* HCOOH* decomposition to COOH* + H* over Ru(10-15) in the presence of coadsorbed ethylcyclopentadienyl (EtCp) at 1.8 nm⁻², 1.69 nm² of surface per periodic cell: RPBE//rev-vdW-DF2 (remark: an adsorbed state may be short-lived; the saddle is mainly another motion than the bond's breaking) activation barrier from the adsorbed reactant 0.09 eV
* surface reaction Ir(CH2CHCH2)3_ads → Ir(CH2CHCH2)2(CH2CCH2)_ads + H_ads on Ir(111) with 7.4 × 10¹⁴ cm⁻² of preadsorbed O, 1.61 nm² of surface per periodic cell: RPBE//rev-vdW-DF2 (remark: the barrier may be far too high, as the path may not begin at the reactant's lowest pose; the reactant is unbound in this method, so this means little) activation barrier from the adsorbed reactant 1.00 eV
* reaction Rh(CH2CHCHCH2)(Cp)* → Rh(cyclo[CCHCHCHCH])(CH2CHCHCH2)* + H* on Rh(211) precovered with 7.3 CO per nm², 1.78 nm² of surface per periodic cell: r2SCAN+rVV10//rev-vdW-DF2 (remark: the same calculation in rev-vdW-DF2 missed its lab check on clean surfaces' barriers; the slab's lower magnetic state isn't used) activation barrier from the adsorbed reactant 1.31 eV, energy of the transition state relative to the gas-phase reactant -2.31 eV
* CHCHCHCHC(ads) → CCHCHCHC(ads) + H(ads) on the Pt(111) surface: rev-vdW-DF2 (remark: this method missed its lab check) activation barrier from the adsorbed reactant 0.60 eV
* the reaction SiBr3Cl* → SiBr2Cl* + Br* on Si-terminated hexagonal MoSi2(10-11): RPBE//rev-vdW-DF2 (remark: the surface itself rearranges; the reactant is unbound in this method, so this means little) activation barrier from the adsorbed reactant 0.89 eV
* reaction TiCpCl3* → TiCl3* + (Cp)* on Si/Ti-terminated Ti5Si3(0001): r2SCAN+rVV10//rev-vdW-DF2 (remark: the same calculation in rev-vdW-DF2 missed its lab check; run without spin, with rev-vdW-DF2's change with spin added; the program warned about an electronic state; it probably has a faster way to split; the saddle is mainly another motion than the bond's breaking) activation barrier from the adsorbed reactant 1.42 eV, energy of the transition state relative to the gas-phase reactant -1.28 eV
* cleavage of NiCl2* into NiCl* + Cl* on a δ-Ni2Si(100) slab (cell axes b < a < c) terminated by Ni and pre-covered by 13.4 Si per nm², 1.05 nm² of surface per periodic cell: RPBE//rev-vdW-DF2 (remark: the surface itself rearranges; it may split as it lands; the saddle is mainly another motion than the bond's breaking) activation barrier from the adsorbed reactant 0.22 eV
* the reaction CH2NH* → CH2N* + H* on Al-terminated Ni2Al3(10-11): r2SCAN+rVV10//rev-vdW-DF2 (remark: the same calculation in rev-vdW-DF2 missed its lab check; the surface itself rearranges) activation barrier from the adsorbed reactant 1.70 eV, energy of the transition state relative to the gas-phase reactant -1.10 eV
* surface reaction AlI4* → AlI3* + I* over θ-CuAl2(101) (Al/Cu termination): RPBE//rev-vdW-DF2 activation barrier from the adsorbed reactant 0.34 eV
* reaction Ti(CH3)Cl3* → Ti(CH2)Cl3* + H* on Al-terminated γ-TiAl(110) precovered with 8.8 Cl per nm², 1.37 nm² of surface per periodic cell: rev-vdW-DF2 (remark: this method missed its lab check on clean surfaces' barriers; the surface itself rearranges; the layer rearranges into a lower form than its reference; an adsorbed state may be short-lived; the layer has a lower arrangement that the search missed; counts from the reactant's rearranged layer; the search may have missed a lower arrangement of the layer; may include a further rebuilding of the surface; the layer is metastable) activation barrier from the adsorbed reactant 1.31 eV
* the reaction Ni(EtCp)2* → Ni(EtCp)* + (EtCp)* on Al/Ni-terminated NiAl(110) precovered with 7.3 CH3 per nm², 1.64 nm² cell: rev-vdW-DF2 (remark: this method missed its lab check on clean surfaces' barriers; the barrier may be too high, as the path starts above the reactants' lowest state; a lower path, on which other bonds change too, may exist) activation barrier from the adsorbed reactant 2.52 eV, energy of the transition state relative to the gas-phase reactant 1.77 eV
* surface reaction CH3CH(CH3)OH_ads → CH3CH(CH3)O_ads + H_ads on Mo(110) with 5.3 × 10¹⁴ cm⁻² of preadsorbed Br, 1.12 nm² of surface per periodic cell: r2SCAN+rVV10//rev-vdW-DF2 (remark: the same calculation in rev-vdW-DF2 missed its lab check on clean surfaces' barriers; the layer rearranges into a higher form than its reference, and a lower one may exist) activation barrier from the adsorbed reactant 0.50 eV
* the reaction Sc(MeCp)3* → Sc(MeCp)2* + (MeCp)* on Al/Sc-terminated Al3Sc(111) precovered with 15.3 Al per nm², 2.03 nm² cell: optB88-vdW//rev-vdW-DF2 (remark: the same calculation in rev-vdW-DF2 missed its lab check on clean surfaces' barriers; the surface itself rearranges; the barrier may be too high, as the path starts above the reactants' lowest state; only an estimate, as no saddle converged) activation barrier from the adsorbed reactant 1.27 eV
* the reaction SiClI2* → SiClI* + I* on Si-terminated Mo5Si3(110): rev-vdW-DF2 (remark: this method missed its lab check; further bonds break past the saddle) activation barrier from the adsorbed reactant 0.15 eV
* the reaction Co(iPr-amd)2* → Co(CH3CH(CH2)NC(CH3)NCH(CH3)CH3)(iPr-amd)* + H* on Co/Si-terminated CoSi(100) precovered with 10.2 H per nm², 1.56 nm² cell, iPr-amd: N,N'-diisopropylacetamidinate: optB88-vdW//rev-vdW-DF2 (remark: the same calculation in rev-vdW-DF2 missed its lab check on clean surfaces' barriers; close to its periodic image, so may depend on the cell's size) activation barrier from the adsorbed reactant 0.93 eV
* surface dissociation step SiH2Cl2* + * → SiH2Cl* + Cl* on Co/Si-terminated CoSi2(110): optB88-vdW//rev-vdW-DF2 (remark: the same calculation in rev-vdW-DF2 missed its lab check; it probably has a faster way to split) activation barrier from the adsorbed reactant 0.48 eV, energy of the transition state relative to the gas-phase reactant -0.02 eV
* the reaction SiH3N(CH3)2* → N(CH3)2* + SiH3* on Ni/Si-terminated NiSi(111) precovered with 2.6 PF3 per nm², 1.16 nm² cell: rev-vdW-DF2 (remark: this method missed its lab check on clean surfaces' barriers; the layer rearranges into a higher form than its reference, and a lower one may exist; an adsorbed state may be short-lived; the saddle has no imaginary mode on a rigid slab) activation barrier from the adsorbed reactant 0.27 eV
* decomposition of AlH(CH3)2* to AlH(CH3)* + CH3* on Al-terminated Al3Ti(110) with an overlayer of 17.1 Al atoms nm⁻², 1.4 nm² of surface per periodic cell: optB88-vdW//rev-vdW-DF2 (remark: the same calculation in rev-vdW-DF2 missed its lab check on clean surfaces' barriers; the barrier may be too high, as the path starts above the reactants' lowest state) activation barrier from the adsorbed reactant 0.47 eV, reverse activation barrier from the separately adsorbed products 0.23 eV, energy of the transition state relative to the gas-phase reactant -0.77 eV
* reaction Hf(CpH)* → Hf* + CpH* on Hf/N-terminated HfN(100): r2SCAN+rVV10//rev-vdW-DF2 (remark: the same calculation in rev-vdW-DF2 missed its lab check; DFT didn't follow the whole path) activation barrier from the adsorbed reactant 2.40 eV
* the reaction SiHCl3* → SiHCl2* + Cl* on Si-terminated C54-TiSi2(111) precovered with 3.7 N(CH3)2 per nm², 1.36 nm² cell: r2SCAN+rVV10//rev-vdW-DF2 (remark: the same calculation in rev-vdW-DF2 missed its lab check on clean surfaces' barriers; the barrier may be too high, as the path starts above the reactants' lowest state; the surface itself rearranges; only an estimate, as no saddle converged) activation barrier from the adsorbed reactant 1.15 eV, energy of the transition state relative to the gas-phase reactant 0.75 eV
* Zr(CH3)2* splitting into Zr(CH3)* and CH3* on the (110) facet of D0₂₃-ZrAl3, Al-terminated: optB88-vdW//rev-vdW-DF2 (remark: the same calculation in rev-vdW-DF2 missed its lab check; the saddle has no imaginary mode on a rigid slab) activation barrier from the adsorbed reactant 0.91 eV
* the reaction Si3H8* → SiH3SiHSiH3* + H* on Si-terminated MnP-type RhSi(011) (axes b < a < c) precovered with 12.6 Si per nm², 1.58 nm² cell: r2SCAN+rVV10//rev-vdW-DF2 (remark: the same calculation in rev-vdW-DF2 missed its lab check on clean surfaces' barriers; the search may have missed a lower arrangement of the layer) activation barrier from the adsorbed reactant 0.18 eV, reverse activation barrier from the separately adsorbed products 1.23 eV, energy of the transition state relative to the gas-phase reactant -0.38 eV
* HBr* → Br* + H* on Si-terminated Mo3Si(110) with 7.4 Br/nm² preadsorbed, 1.35 nm² of surface per periodic cell: rev-vdW-DF2 (remark: this method missed its lab check on clean surfaces' barriers; the layer rearranges into a higher form than its reference, and a lower one may exist) activation barrier from the adsorbed reactant 1.03 eV, reverse activation barrier from the separately adsorbed products 1.12 eV, energy of the transition state relative to the gas-phase reactant 0.77 eV
* *SiH3CH3 decomposition to *CH3 + *SiH3 over the Si-terminated (111) facet of NiSi2 already covered by 15.6 Ni adatoms per nm², 1.15 nm² of surface per periodic cell: r2SCAN+rVV10//rev-vdW-DF2 (remark: the same calculation in rev-vdW-DF2 missed its lab check on clean surfaces' barriers) activation barrier from the adsorbed reactant 0.76 eV, reverse activation barrier from the separately adsorbed products 0.62 eV, energy of the transition state relative to the gas-phase reactant -1.20 eV